Task: estimate the r2SCAN result for TlV₃O₈ (P2₁/m).
Answer: electronic part of the relative permittivity (ε_el) 4.91, lattice contribution to the permittivity ε_latt 17.3, refractive index 2.22, double refraction 0.329, below-gap reflectance 0.143 and electronic polarizability 22.1 Å³ per formula unit

Task: estimate the r2SCAN result for CaPdSi (P2₁/c).
Answer: T_c assuming an effective Coulomb repulsion μ* of 0.10 2.1 K and T_c assuming an effective Coulomb repulsion μ* of 0.16 0.69 K

Task: estimate the r2SCAN result for MgGa₂SiN₄ (I4̄2m) (evaluated at temperature T = 600 K).
Answer: median mean free path (MFP) of heat-conducting phonons 100 nm, median group speed of heat-conducting phonon modes 4.8 km/s and median relaxation time of heat-carrying phonons 19 ps

Q: What does r2SCAN + spin-orbit coupling give for BaPtSi (P2₁3) (remark: The undoped crystal's own electrons and holes change the coefficient by 10 μV/K or more up to 10²¹ per cm³ at 300 K, up to 10²¹ at 600 K and up to 10²¹ at 900 K, and the second set's often at heavier doping and lower temperature too. Those values hang on the overlap, and on giving electrons and holes the same relaxation time. HSE06 gives these bands no gap)?
A: The ratio of electrical conductivity to relaxation time at 300 K without doping is 110 ×10¹⁸ per Ω m s, the ratio of electrical conductivity to relaxation time at 600 K without doping is 110 ×10¹⁸ per Ω m s and the ratio of electrical conductivity to relaxation time at 900 K without doping is 110 ×10¹⁸ per Ω m s.